DFT-HSE06 run on Be-doped polar orthorhombic HfO2 (Pca2₁) with Be on 3.12% of cation sites and charge-compensating vacancies on 1.56% of O sites, stress-free, one quasi-random Hf31BeO63 cell, single domain, axis 1 the long one and 3 along the polarization as counted from fluorite (remark: not checked against measurements) finished: elastic constant C11 = 345 GPa, elastic constant C22 = 392 GPa, elastic constant C33 = 383 GPa, elastic constant C23 = 121 GPa, elastic constant C13 = 97 GPa, elastic constant C12 = 133 GPa
PBE0-D3(BJ)//ωB97X-D3(BJ) run on the gas-phase dissociative ionization e⁻ + HCO → CH + O⁺ + 2 e⁻ (remark: not checked against measurements) finished: thermochemical threshold energy at 0 K = 22.21 eV
one-shot HSE06 on r²SCAN+rVV10 orbitals and geometries run on a free-standing (201) film of 8 cation layers cut from antipolar orthorhombic (Pbca) ZrO2, indexed on a 10.1 × 5.3 × 5.1 Å cell, with 3 H2O taken up on each face per 75 Å² cell (remark: not checked against measurements; sensitive to the arrangement of H; the k-mesh can miss a band edge) finished: electron affinity (from the bulk band edge, mean of both faces) = 1.98 eV
ωB97X-D3(BJ) run on gaseous CHF2⁺, singlet, cation of: difluoromethyl radical finished: harmonic wavenumber (mode 1 of 6 in ascending order) = 672 cm-1, harmonic wavenumber (mode 2 of 6 in ascending order) = 1092 cm-1, harmonic wavenumber (mode 3 of 6 in ascending order) = 1318 cm-1, harmonic wavenumber (mode 4 of 6 in ascending order) = 1408 cm-1, harmonic wavenumber (mode 5 of 6 in ascending order) = 1664 cm-1, harmonic wavenumber (mode 6 of 6 in ascending order) = 3155 cm-1
DFT-HSE06 run on CuAu-ordered GaAlAs2 [P-4m2], W substitutional on Al (W_Al), an ordered alloy finished: highest stable charge = 1 e, lowest stable charge = -1 e
HSE06 on r²SCAN geometries run on amorphous In-Ga-Zn oxide (In:Ga:Zn = 1:3:2), O atom (bonded to 1 In, 1 Ga and 2 Zn; 2.96 Å from the defect) at an O vacancy holding two H (charge +2; as one H on metal and a hydroxyl; the missing O was bonded to 2 Ga and 1 Zn; nearest metals Ga at 1.7 Å, Zn at 1.9 Å, Ga at 2.5 Å, Ga at 3.1 Å and In at 3.5 Å) (remark: such values missed their lab check; a learned potential made the glass) finished: quadrupole coupling C_Q of ¹⁷O = -4.56 MHz
HSE06+rVV10 on r²SCAN+rVV10 geometries run on single Na atom on freestanding graphene containing a 21.8° tilt grain boundary composed of 5-7 rings (remark: not checked against measurements) finished: barrier to pass through the sheet from where it lands = 10.46 eV
r²SCAN-D4//ωB97X-D3(BJ) run on gaseous Pd(CO)4, name: tetracarbonylpalladium (remark: not checked against measurements) finished: vertical ionization energy = 9.17 eV, adiabatic ionization energy = 8.47 eV, adiabatic electron affinity (the anion is in loosely held pieces) = 0.77 eV, anion vertical detachment energy (the anion is in loosely held pieces) = 1.36 eV
rev-vdW-DF2 run on Mo(NH)Cl4* dissociation to MoCl4* + NH* on β-Mo2N(001) (Mo/N termination) finished: Mo-N distance in the transition state (breaking bond) = 2.20 Å, magnitude of the transition state's imaginary frequency (rigid slab) = 54 cm-1, net Bader charge on the adsorbate in the transition state = -1.79 e, zero-point correction to the forward barrier = -0.05 eV
RPBE//rev-vdW-DF2 run on MoZn7 [Fm-3m] (remark: not checked against measurements) finished: formation energy = 0.0 eV/atom
r²SCAN+rVV10 on rescaled PBEsol geometries run on WSi2, step running along the [1-11] direction on the (110) facet, C11b structure, unreconstructed, one layer high, from the vicinal (3 2 -1) surface with terraces 9.8 Å wide, third lowest-energy edge termination in PBEsol at midway chemical potentials, whose least coordinated atom is W with 5 neighbours, with 1 fewer Si atom per period than the crystal and its terraces would have (remark: this method missed its lab check) finished: step formation energy per period (chemical potentials midway between the pure elements' limits) = 1890 meV, step formation energy per length (chemical potentials midway between the pure elements' limits) = 418.9 meV/Å, step formation energy per period (W-rich, at pure W's chemical potential) = 1643 meV, step formation energy per period (Si-rich, at pure Si's chemical potential) = 2137 meV
ωB97M-V without VV10//ωB97X-D3(BJ) run on gaseous SiMe(OH)3, name: trihydroxy(methyl)silane (remark: not checked against measurements) finished: mean static electronic polarizability = 7.27 Å³
DFT-r2SCAN run on amorphous indium-gallium oxide (1:5 In:Ga), In atom (bonded to 6 O at 2.07 to 2.39 Å), defect-free, quenched sample 2 (remark: such values missed their lab check, which had only other elements; a learned potential made the glass) finished: quadrupole coupling C_Q of ¹¹⁵In = 244 MHz, field-gradient asymmetry η = 0.86
r²SCAN+rVV10//rev-vdW-DF2 run on elementary step CH3NH2* + * → CH3NH* + H* on tetragonal MoSi2(112) with Si termination (remark: not checked against measurements) finished: reaction energy (each species adsorbed separately) = -0.49 eV
r²SCAN+rVV10 run on bare Ir(111), etch step CH3F(g) → CH3 (on 1 Ir) + F (on 1 Ir) (CH3F breaking its C-F bond), 1.02 nm² cell finished: zero-point correction to the adsorption energy before reaction = 0.03 eV, zero-point correction to the reaction energy (from the separated reactants to the product) = -0.05 eV
PBE0-D3(BJ)//ωB97X-D3(BJ) run on dissociation of an isolated NbCl5(NH3) molecule into NbCl4(NH3) and Cl⁻ upon capture of a free electron (remark: not checked against measurements) finished: thermochemical threshold energy at 0 K = -0.56 eV
DFT (LDA) run on polar o-phase ZrO2 (Pca2_1) doped with Ca on 3.12% of cation sites, with 1.56% of the O sites vacant for charge compensation and a further 1.56% vacant uncompensated, stress-free, one quasi-random Zr31CaO62 cell, uniform polarization reversal through the tetragonal structure (remark: not checked against measurements) finished: switching barrier = 35.3 meV per formula unit, energy of the reversed state relative to the start, with the dopants left in place = 21.0 meV per formula unit, spontaneous polarization (half the charge switched along c) = 51.1 μC/cm²
ωB97M-V//ωB97X-D3(BJ) run on gaseous PtBr⁻, anion of: platinum monobromide finished: ground-state spin multiplicity = 1
PBEsol ΔSCF on r²SCAN+rVV10 geometries run on clean NiAl(110), surface Ni atom (bonded to 6 Al and 4 Ni, and to C of the adsorbate; level with the adsorbate-free surface's top heavy atom) beside intact adsorbed MgCp2, coverage 1.08 per nm² (remark: its lab check passed, but had no case like this; partly dissociated, with a bond stretched by over 18%) finished: core-level Ni 2p3/2 binding energy (from the Fermi level, calibrated to one measured line) = 852.73 eV, core-level Ni 2p3/2 binding-energy shift (relative to the substrate's own line) = -0.14 eV
RPBE run on Al [Fm-3m], in shear on (001) along [110], other stresses relaxed (remark: past the first instability in r2SCAN) finished: true shear stress (at 21% shear strain) = 4.67 GPa, true shear stress (at 24.5% shear strain) = 4.62 GPa, true shear stress (at 28% shear strain) = 4.35 GPa
DFT-r2SCAN run on N_O in a-InGaZnO4, at an O site originally bonded to Zn at 1.97 Å, Ga at 2.01 Å, In at 2.11 Å, In at 2.54 Å, Fermi level at the conduction band minimum, against ½N2 and ½O2 (remark: a learned potential made the glass; not checked against measurements, and a related check on crystals missed; one site in one model) finished: formation energy (charge +1) = 5.67 eV, formation energy (charge -1) = 4.33 eV
r²SCAN+rVV10 run on Si(001)-(2×1) slab with the remaining surface sites passivated by hydrogen, gain peak (mostly the antisymmetric C-H stretch of CH3 bonded to Si) in the infrared difference spectrum (after less before, reacting groups only, field normal to the surface, 20 cm-1 line width) of the step SiH3CH3(g) → SiH2CH3* + H* (at the two atoms of one dimer (bare Ge and bare Ge)), 2.4 nm² cell (remark: not checked against measurements; this method's intensities are noisy on Si and Ge, and weak ones by twofold or more; the product may have lower forms) finished: infrared intensity gained (per cell, as that of one line of the same height) = 1.4 km/mol
DFT-PBEsol run on β-Si3N4(0001) surface terminated with 6.0 NH2 and 6.0 NH per nm², band of the antisymmetric Si-N stretch of NH bonded to two Si (one mode per cell) at the reacting site before the step N-H* + Hf(OMe)4 → N-Hf(OMe)3* + MeOH, 1.5 nm² cell (remark: not checked against measurements; less sure, as it couples to atoms that were held) finished: infrared intensity (per cell, field normal to the surface) = 1.5 km/mol
CCSD(T)//ωB97X-D3(BJ) run on gas-phase reaction e + HfHF3 → HfHF2 + F⁺ + 2e (remark: not checked against measurements) finished: thermochemical threshold energy at 0 K = 24.48 eV